DFT results

DFT-HSE06 predicts that V_O with H and F added, near the amorphous SiO2/amorphous InGaZnO4 interface (a-InGaZnO4 side of interface 1, d = 0.8 Å) (remark: one site in one model; shallow levels aren't counted) has a stable charge state across the a-InGaZnO4 band gap of 2 e.